Calculations on Al₂CaSn₂ (P3̄m1, no. 164) with r2SCAN meta-GGA yield an Im ε_inter at ħω = 3 eV of 26 and an Im ε_inter at ħω = 5 eV of 6.0.